{"compound": "AlCuAgMn", "space_group": "F-43m, no. 216", "system": "under biaxial strain of +2% in the (001) plane", "method": "vdW-DF-cx", "net moment [μB per atom]": 0.90}
{"compound": "Fe2N", "space_group": "P-3m1", "measured": "Fe2N (ζ, Pbcn): saturation moment per atom = 0.033 μB (0 K)", "method": "DFT (LDA)", "net moment [μB per atom]": 1.03}